First-principles data

r2SCAN+rVV10 run on wurtzite-type Al₀.₈₃Sc₀.₁₇N with charge-balanced vacancy concentrations of 4.17% on the cation sublattice and 4.17% on the N sublattice, stress-free, one quasi-random Al38Sc8N46 cell, lowest unconstrained path found for polarization reversal in 48 formula units finished: transition-state cell volume normalised by the number of cation sites = 22.28 Å³, c/a at the transition state = 1.558, calculated band-gap energy (at the transition state) = 2.13 eV
r²SCAN run on amorphous 2:1:1 indium-gallium-zinc oxide, O atom (bonded to 3 In and 1 Ga at 1.92 to 2.32 Å), defect-free, quenched sample 2 (remark: such values missed their lab check; a learned potential made the glass) finished: ¹⁷O QCC (C_Q) = -2.33 MHz, quadrupolar asymmetry parameter η_Q = 0.28
r2SCAN + T-matrix and Boltzmann transport run on 3C-SiC (F-43m), Sn on C's site, neutral (remark: this method missed its lab check; may not be converged in the phonon mesh) finished: lattice thermal conductivity at room temperature for a defect concentration of 1 × 10¹⁷ cm⁻³ = 499 W/m-K, lattice thermal conductivity κ_L (300 K, 1e18 defects/cm³) = 468 W/m-K, lattice heat conductivity for 1 × 10¹⁹ defects per cubic centimeter at room temperature = 366 W/m-K, lattice thermal conductivity κ_L (300 K, 1e20 defects/cm³) = 181 W/m-K
r2SCAN+rVV10//rev-vdW-DF2 run on reaction Ti(CH3CH(CH3)O)4* → Ti(CH3CH(CH3)O)3* + CH3CH(CH3)O* on Al-terminated γ-TiAl(110) (remark: the same calculation in rev-vdW-DF2 missed its lab check; the slab's lower magnetic state isn't used) finished: barrier height from the adsorbed reactant to the transition state = 0.96 eV, energy of the activated complex relative to the reactant in the gas phase = -2.64 eV
transition-state theory on RPBE-D3(0) on r2SCAN+rVV10 geometries run on one Ne atom on free-standing graphene with a ten-atom hole (two fused rings) whose 8 rim atoms each carry one H (remark: not checked against measurements; rough, by a factor of ten or more; no tunnelling) finished: log10 k (through-sheet barrier-crossing rate k in s⁻¹ per opening, from gas at 1 bar, 25 °C) = 7.9, log10 k (through-sheet barrier-crossing rate k in s⁻¹ per opening, from gas at 1 bar, 400 °C) = 7.6
HSE06 on r2SCAN+rVV10 geometries run on Cd-substituted m-phase HfO₂ (P21/c) with a Cd cation fraction of 6.25% and a compensating O-vacancy fraction of 3.12%, stress-free, one quasi-random Hf30Cd2O62 cell (remark: not checked against measurements) finished: highest occupied state relative to that of the ferroelectric Pca2_1 phase (anion alignment) = 0.02 eV, CBM relative to the polar Pca21 phase's CBM, anion-aligned = 0.15 eV
ωB97M-V//r2SCAN+rVV10 run on amorphous Al2O3 with 7.2 OH per nm², isopropoxodimethylaluminium adsorbed on a full inhibitor layer of (dimethylamino)trimethylsilane (bound by SiMe3(NMe2) + H* → SiC3H9* + C2H7N; 2.7 per nm²), less one molecule per cell,, 1.11 nm² cell (remark: not checked against measurements; one patch of a glass that a learned potential made; the slab has a lower form) finished: adsorption energy of the intact molecule, negative when bound = -2.44 eV
HISS run on monoclinic HfO2 (P21/c), interstitial Hf, net spin 1 μB at charge +1 and 0 μB at charge 0, in a metastable form at charge 0 (remark: the host also self-traps holes; such values missed their lab check) finished: vertical emission energy for radiative capture of a hole by the defect in charge state 0 = 4.86 eV, vertical photoionisation energy for hole release from charge state +1 = 6.38 eV
RPBE//r2SCAN+rVV10 run on Cl-covered Ir(111) at a coverage of 7.9 Cl atoms/nm², starting from the clean surface, reaction HCl(g) → Cl(surface) + 1/2 H2(g), 0.76 nm² cell (remark: r2SCAN+rVV10 missed its lab check) finished: average ΔE of reaction over the coverage range from zero to the present coverage = -0.16 eV
r²SCAN run on orthorhombic NiSi (Pnma), MnP-type structure, axes b < a < c, in shear on (001) along [010], other stresses relaxed finished: d_min(Ni–Ni) at peak stress (neighbor pairs of the unstrained lattice) = 2.61 Å, max. Ni-Ni interatomic distance at max. stress (zero-strain neighbor list) = 2.96 Å, d_min(Si–Si) at peak stress (neighbor pairs of the unstrained lattice) = 2.55 Å, max. Si-Si interatomic distance at max. stress (zero-strain neighbor list) = 2.77 Å, shortest Ni–Si bond length at peak stress among bonds present in the unstrained crystal = 2.27 Å, d_max(Ni–Si) at peak stress over pairs that are neighbors at zero strain = 2.42 Å
transition-state theory on r2SCAN+rVV10 run on single Co adatom on one-layer WSe₂ (remark: this method missed its lab check on barriers; assumes that the spin changes freely along the path) finished: site-to-site jump frequency per path along the easiest direction at 25 °C = 3100 s⁻¹, site-to-site jump frequency per path along the easiest direction at 100 °C = 310000 s⁻¹, site-to-site jump frequency per path along the easiest direction at 250 °C = 6.1e+07 s⁻¹, site-to-site jump frequency per path along the easiest direction at 400 °C = 1.1e+09 s⁻¹
rev-vdW-DF2 run on sublimation Al3(OMe)3Cl6(s) → Al3(OMe)3Cl6(g), molecular crystal, space group P21/c, 4 formula units per primitive cell (remark: this method missed its lab check on differences between like compounds; probably too high, as the crystal has no thermal expansion or disorder) finished: molar sublimation entropy Δ_subS_m(298 K, 1 bar) = 236 J/(mol K)
B2GP-PLYP-D3(BJ)//ωB97X-D3(BJ) run on gas-phase dissociative electron attachment e⁻ + GeCl3(NEt2) → GeCl2(NEt2)⁻ + Cl (remark: not checked against measurements) finished: thermochemical threshold E_th(0 K) = 0.78 eV
ωB97M-V//r2SCAN+rVV10 run on β-Si₃N₄(10-10) surface with 4.5 NH₂/nm² and 4.5 NH/nm², reaction N-H* + HfCl4 → N-HfCl3* + HCl (first ligand exchange), 1.32 nm² cell (remark: r2SCAN+rVV10 missed its lab check on barriers) finished: activation energy from the adsorbed state = 0.61 eV, energy of the transition state above the separated reactants = -1.66 eV, reverse barrier from the adsorbed products = 0.35 eV, overall energy barrier including desorption (largest rise from any state to a later one) = 1.63 eV
LAK on r2SCAN geometries run on InGaZnO₄ in a low-density amorphous state at 5.53 g/cm³, O atom (bonded to 2 In and 1 Ga; 3.16 Å from the defect) at an O vacancy holding one H (charge +1; as H on metal; the missing O was bonded to 2 In and 1 Ga; nearest metals In at 2.0 Å, In at 2.2 Å, Ga at 2.9 Å, Ga at 3.1 Å and Zn at 3.2 Å) (remark: such values missed their lab check; a learned potential made the glass) finished: ¹⁷O QCC (C_Q) = 5.15 MHz
PBEsol ΔSCF on r2SCAN+rVV10 geometries run on OH/H-terminated Si(100)-(2×1) (one of each per dimer, all OH on the same side of the dimer row), C atom (in C2HF3O2; bonded to 2 O and C, and to Si of the surface) of reacted CF3COOH (inserted into a surface Si-Si bond), coverage 0.85 per nm² (remark: not checked against measurements; other products may be lower) finished: C 1s core-electron binding energy shift (ΔCEBE) relative to C bound to 2 O and C in an isolated CF₃COOH molecule = -3.99 eV
rev-vdW-DF2 run on the reaction Me-amd* → CH3NC(CH2)NCH3* + H* on Ru(10-11), Me-amd: N,N'-dimethylacetamidinate (remark: not checked against measurements) finished: reaction energy with each species adsorbed separately = -0.18 eV
r²SCAN run on amorphous 1:3:6 indium-gallium-zinc oxide, Ga atom (bonded to 4 O at 1.80 to 1.94 Å), defect-free, quenched sample 1 (remark: such values missed their lab check; a learned potential made the glass) finished: ⁷¹Ga quadrupolar coupling constant C_Q = 26.6 MHz, quadrupolar asymmetry parameter η_Q = 0.70
scalar-relativistic r2SCAN run on Li + Ar system (two neutral atoms in free space), lowest electronic state found, spin-unrestricted finished: net number of unpaired spins at a separation of 3.25 Å = 1
optB88-vdW on rev-vdW-DF2 geometries run on clean monoclinic WO₃(001), ordered monolayer of the phosphonic acid C10H6F17O3P (R-PO(OH)2 → RPO3H* + H*, R = 1H,1H,2H,2H-perfluorodecyl, H* on a surface anion) (remark: not checked against measurements; a small difference, which magnifies errors; at one density or more, protons moved, so the layer isn't quite the equation's product) finished: incremental reaction energy per added molecule (1.84 → 3.69 nm⁻², negative if exothermic) = -3.3 eV
r²SCAN run on amorphous Ga-Zn-O with Ga:Zn = 2:1, O atom (bonded to 2 Ga and 1 Zn; 2.76 Å from the defect) at an O vacancy holding one H (charge +1; as H on metal; the missing O was bonded to 2 Ga and 2 Zn; nearest metals Ga at 1.8 Å, Zn at 2.1 Å, Ga at 2.4 Å, Zn at 2.6 Å and Ga at 3.4 Å) (remark: not checked against measurements; a learned potential made the glass; without the cell's charged background, about 0.2 eV higher per unit of positive charge; with the core hole its sign may differ) finished: initial-state contribution to the O 1s binding energy shift from the average over O atoms in the defect-free film = -0.25 eV, initial-state contribution to the O 1s binding energy shift, referenced to the same atom with no defect present = 0.33 eV
a collision-limit estimate on ωB97M-V//PBE0-D3(BJ) run on gas-phase reaction Ti(SiCl3)(NMe2)3 → Ti(NMe2)3 + SiCl3 (remark: not checked against measurements; unsure, as CCSD(T) disagrees) finished: maximum possible log10 k∞ at 200 °C, k∞ in s⁻¹ = -11.1, maximum possible log10 k∞ at 300 °C, k∞ in s⁻¹ = -5.6, maximum possible log10 k∞ at 400 °C, k∞ in s⁻¹ = -1.8
rev-vdW-DF2 run on single Sn-for-Ta substitution 3.3 Å under the terminating Si plane of TaSi₂(10-12) (remark: this method missed its lab check on pure metals; metastable, as a structure with a displaced host atom lies lower; reference state: metastable, as a structure with a displaced host atom lies lower) finished: segregation energy relative to the equivalent site 4.2 Å below the surface (negative if this site is favored) = -0.57 eV
PBE0-D3(BJ)//ωB97X-D3(BJ) run on gas-phase dissociative ionization e⁻ + allyl → CH2CHCH⁺ (rearranged) + H + 2 e⁻, parent molecule: allyl radical (remark: not checked against measurements) finished: thermochemical threshold E_th(0 K) = 11.88 eV
rev-vdW-DF2 run on atomic Cl on the Al-terminated θ-CuAl2(001) surface, 1.4 Cl atoms/nm², most stable site finished: z(Cl) − z(top atoms of clean surface) = 2.50 Å, distance between Cl and the closest Al atom = 2.18 Å, atoms-in-molecules (AIM) charge of chlorine = -0.82 e
scalar-relativistic Hartree-Fock run on N + Pd system (two neutral atoms in free space), lowest electronic state found, relative to the separate atoms (remark: not checked against measurements) finished: pair interaction energy at an interatomic distance of 1 Å = 38.10 eV, pair interaction energy at an interatomic distance of 1.1 Å = 22.79 eV, pair interaction energy at an interatomic distance of 1.2 Å = 13.58 eV, pair interaction energy at an interatomic distance of 1.3 Å = 8.040 eV, pair interaction energy at an interatomic distance of 1.4 Å = 4.760 eV, pair interaction energy at an interatomic distance of 1.5 Å = 2.779 eV
LAK on r2SCAN geometries run on amorphous 5:1:6 indium-gallium-zinc oxide, Zn atom (bonded to 4 O; 3.86 Å from the defect) at an O vacancy (charge +2; the missing O was bonded to 3 In and 1 Zn; nearest metals In at 2.4 Å, In at 2.5 Å, Zn at 2.7 Å, In at 2.9 Å and Zn at 3.1 Å) (remark: such values missed their lab check; a learned potential made the glass) finished: ⁶⁷Zn quadrupole coupling constant (C_Q) = -13.2 MHz
r2SCAN on PBEsol geometries run on tetragonal AlRe₂ (I4/mmm), chemical (antisite) disorder, long-range order parameter -0.01, where 1 is ordered and 0 random (remark: a cell changed shape, which a film might not allow) finished: approx. Al share of PDOS(E_F) = 1 %, approx. Re share of PDOS(E_F) = 99 %
r2SCAN on r2SCAN+rVV10 geometries run on hydroxylated α-cristobalite SiO₂(101) (single silanols, 4.9 OH/nm²), C atom (in C12H34HfN4; bonded to 2 H, N and C; one of 4 alike) of reacted Hf(NEtMe)4 (turned into C12H34HfN4 (with H2 from the slab, on O)), coverage 0.61 per nm² (remark: other products may be lower) finished: initial-state Bader charge of C (no core hole) = 0.31 e, Bader charge of C with the core hole (hole charge included) = -0.80 e, increase in the adsorbate's Bader electron population with the core hole (an overestimate of the charge transfer) = 0.07, max–min spread in initial-state C 1s chemical shifts among like atoms = 0.24 eV
r2SCAN+rVV10 run on bare Rh(111) surface, Al atom (bonded to 3 C, and to 3 Rh of the surface) of intact adsorbed AlMe3, coverage 1.01 per nm² finished: length of the shortest aluminum–carbon bond = 1.95 Å, maximum Al–C bond length = 2.30 Å, closest Al–Rh contact distance to the surface = 2.46 Å, distance from Al to the farthest surface Rh atom bonded to it = 2.47 Å, height along the surface normal, measured from the adsorbate-free slab's topmost heavy atom = 2.0 Å
scalar-relativistic ωB97M-V run on Mg + In system (two neutral atoms in free space), lowest electronic state found, relative to the separate atoms (remark: not checked against measurements) finished: pair interaction energy at an interatomic distance of 1.1 Å = 67.12 eV, pair interaction energy at an interatomic distance of 1.2 Å = 44.39 eV, pair interaction energy at an interatomic distance of 1.3 Å = 30.22 eV, pair interaction energy at an interatomic distance of 1.4 Å = 21.13 eV, pair interaction energy at an interatomic distance of 1.5 Å = 15.09 eV, pair interaction energy at an interatomic distance of 1.6 Å = 10.97 eV
r2SCAN+rVV10 run on pristine Mo(110), inhibitor layer of imidazole (bound by imidazole → C3H3N2* + ½ H2), 1.54 nm² cell, 0.7 molecules per nm² finished: mean C–Mo bond distance between adsorbate and surface = 2.34 Å, mean N–Mo bond distance between adsorbate and surface = 2.35 Å, mean fragment charge (Bader) for the largest adsorbed piece of a molecule = -0.78 e, dipole moment change per cell with respect to the uninhibited surface (positive end outward = positive) = 0.70 e Å